Simulation summary

Bi2MoO6 (Pca2_1, no. 29) / r²SCAN / high-frequency edge of the phonon DOS: 947 cm⁻¹ / DOS-weighted average phonon frequency ωav: 324 cm⁻¹ / equivalent Debye temperature for the first phonon frequency moment: 621 K / largest gap in the phonon spectrum: 26 cm⁻¹ / zero-point energy: 60.2 meV/atom / cV(298 K): 0.291 J g⁻¹ K⁻¹
Lu6WO12 (R-3, no. 148) / r²SCAN / mh* (Fröhlich model): 4.4 mₑ / me* (Fröhlich model): 6.7 mₑ
ordered InSe0.75S0.25 (P6_3mc, no. 186), for T = 300 K / r2SCAN+rVV10 / phonon frequency at 50% of cumulative κ_lat (grain size 100 nm): 51 cm⁻¹ / phonon frequency at 90% of cumulative κ_lat (grain size 100 nm): 84 cm⁻¹
BaCaZnBi2 (Cmc2_1, no. 36) / r2SCAN+rVV10 and r2SCAN / 44 component of the elastic stiffness tensor in Voigt notation: 14.0 GPa / 55 component of the elastic stiffness tensor in Voigt notation: 24.1 GPa / 66 component of the elastic stiffness tensor in Voigt notation: 38.4 GPa
Mn3Fe4V6O24 (P-1) / r2SCAN+U (remark: without LO-TO splitting) / highest-frequency Γ mode without LO–TO splitting: 963 cm⁻¹
Dy(OH)2Cl (P2_1/m, no. 11) / r2SCAN+rVV10 and r2SCAN / frequency of the strongest IR mode: 3710 cm⁻¹ / absolute infrared intensity of the most intense band: 671 km/mol / total infrared intensity: 2933 km/mol / highest polar LO phonon frequency: 3730 cm⁻¹
Na4Sn2Si3O12 (R-3c, no. 167) / r²SCAN / cV(298 K): 0.623 J g⁻¹ K⁻¹
BaFe2(PO4)2 (P1, no. 1) / r2SCAN+U and HSE06 (remark: signs depend on the cell's orientation) / piezoelectric constant e11: 0.15 C m⁻² / piezoelectric constant e12: -0.05 C m⁻² / piezoelectric constant e13: -0.01 C m⁻² / piezoelectric constant e14: 0.05 C m⁻² / piezoelectric constant e15: 0.05 C m⁻² / piezoelectric constant e16: -0.08 C m⁻²
Nb5Ga4 (P63/mcm) / r²SCAN / root-mean-square displacement of Nb along one axis at 298 K: 0.066 Å / root-mean-square displacement of Ga along one axis at 298 K: 0.072 Å
Ba2SrO3 (Fddd), at 300 K / r²SCAN / phonon thermal conductivity in the a direction inside one 100 nm grain: 1.8 W/(m·K) / b-axis lattice thermal conductivity of a single 100 nm grain: 1.7 W/(m·K) / κL along c in a single 100 nm grain: 1.5 W/(m·K)
BaMg2V2O8 (I4_1/acd, no. 142), for T = 600 K / r²SCAN / 3rd-order/2nd-order force ratio in percent for thermal displacements with classical statistics: 21 / 4ph percentage of the scattering rate of heat-carrying modes: 10 / percentage contribution of tunneling to thermal conductivity: 45
C6H6NO8PrS (P-1, no. 2), for T = 300 K / r2SCAN+rVV10 / cutoff frequency for 50% of the phonon heat transport: 47 cm⁻¹ / cutoff frequency for 90% of the phonon heat transport: 101 cm⁻¹